DFT results

| Crystal | Symmetry | Case | Method | Remark | Result |
|---|---|---|---|---|---|
| AgInSnTe4 | I-4 | As substituting for Te, 1 in 20 | mBEEF | - | calculated largest energy gap near the Fermi level 0.763 eV; calculated ε(lowest unoccupied) − ε(highest occupied) 0.000 eV |
| AsPd$_{14}$Zn | Amm2, orthorhombic | - | optB86b-vdW | - | density of states within about 0.4 eV of the Fermi energy 1.139 states/eV per atom |
| CSi$_7$Sn$_2$ | R3m, rhombohedral | O$_{\mathrm{C}}$ defect, 1 in 4 | PBEsol | - | density of states within about 0.4 eV of the Fermi energy 0.140 states/eV per atom |
| Al$_3$Co$_3$Ni | R3m, rhombohedral | Ru$_{\mathrm{Co}}$ defect (site 1 of 3), 16.7% Ru | r²SCAN | - | density of states within about 0.4 eV of the Fermi energy 0.754 states/eV per atom; spin polarization around the Fermi energy -48.20 %; maximum spin magnetic moment on a single atom 1.780 μ_B |
| Mo$_6$NbV$_2$W$_3$ | Cmmm, orthorhombic | - | HSE06 | - | calculated bandgap energy 0.00 eV |
| AlF$_6$Fe | P$\bar{3}$1c, trigonal | neutral Al$_{\mathrm{Fe}}$ defect, 48-atom cell, from the pure elements | PBEsol | - | energy of formation -5.60 eV |
| BaYb₂NiO₅ | Immm, orthorhombic | (100) surface, 7.4-Å-thick slab | optPBE-vdW | doubtful: the cells may be in different spin or electronic states, so their differences needn't come from the stated change; 4f levels left out; 4f moments left out | maximum spin magnetic moment on a single atom 1.364 μ_B |
| Mg7Sb | P-6m2 | Cd substituting for Mg (site 2 of 3), 1 in 42 | PBEsol | - | density of states within about 0.4 eV of the Fermi energy 0.398 states/eV per atom |
| Ba$_4$PS$_7$Te$_2$ | Cm, monoclinic | middle pair | r²SCAN | doubtful: the reference from which the result counts may be unsound | pair interaction energy (negative = attractive) -0.798 eV |
| V | Im$\bar{3}$m, cubic | Pt$_{\mathrm{V}}$ defect, 6.25% Pt | r²SCAN | - | density of states within about 0.4 eV of the Fermi energy 1.312 states/eV per atom |
| Ag$_2$Cu$_3$NiSn$_2$ | Pm, monoclinic | neutral Cu$_{\mathrm{Ag}}$ defect (next to 2 Ag, 6 Cu and 4 Sn), 32-atom cell, from the pure elements | r²SCAN | - | energy of formation -0.23 eV |
| CuGaPt$_2$ (100) surface | I4/mmm, tetragonal | 9.9 Å film | HSE06 | doubtful | density of states within about 0.2 eV of the Fermi energy 0.251 states/eV per atom |
| ordered Si$_{0.5}$Ge$_{0.5}$ (010) surface | P2$_1$/m, monoclinic | 7.8 Å film, hydrogen-capped | LAK | - | electron affinity 3.01 eV |
| AuCaPtSr | F$\bar{4}$3m, cubic | - | PBEsol | - | volume 23.3 Å3/atom |
| NbV2C2 | R-3m | - | SevenNet-0 (machine-learned potential) | - | E$_f$ -0.50 eV atom⁻¹ |
| CrFe$_3$V$_4$ | P4/mmm, tetragonal | - | vdW-DF2 | - | density of states within about 0.4 eV of the Fermi energy 1.212 states/eV per atom; spin polarization around the Fermi energy 33.25 %; maximum spin magnetic moment on a single atom 1.207 μ_B |
| CsZnCdBO3Cl2 | R3 | - | r2SCANh | - | volume 25.0 Å3/atom |
| CrV$_7$ | I4/mmm, tetragonal | Nb$_{\mathrm{Cr}}$ defect, 1 in 4 | LDA | - | density of states within about 0.4 eV of the Fermi energy 1.544 states/eV per atom |
| GaNiZr (10$\bar{1}$0) surface | P$\bar{6}$2m, hexagonal | 17.7 Å film | r2SCAN+SOC | - | density of states within about 0.2 eV of the Fermi energy 0.520 states/eV per atom |
| In3AlP4 | R-3m | (11-20) surface, 3.8 Å film | r2SCAN+D4 | - | surface formation energy 0.65 J/m² |
| AgBr$_2$Cl$_2$Cs$_2$Li | Pmm2, orthorhombic | - | r²SCAN | - | power reflection coefficient at 589 nm 8.010 %; n at 589 nm 1.790; Im(ñ) at 589 nm 0.000; n at 193 nm 2.251; Im(ñ) at 193 nm 0.274 |
| AlCo$_2$NiPt$_2$ (110) surface | P4mm, tetragonal | 3.8 Å film | HSE03 | - | total magnetic moment per atom 0.92 μB/atom |
| KRhO2 | R-3m | Co substituting for Rh, 1 in 7 | PBEsol | - | calculated largest energy gap near the Fermi level 1.031 eV; calculated ε(lowest unoccupied) − ε(highest occupied) 1.031 eV |
| ordered Sb$_2$S$_{0.5}$Te$_{2.5}$ | - | P$_{\mathrm{Te}}$ defect (site 3 of 3) in a sheet, 1 in 10 | HISS | doubtful | total spin magnetic moment of the cell 0.500 μ_B; maximum spin magnetic moment on a single atom 0.153 μ_B |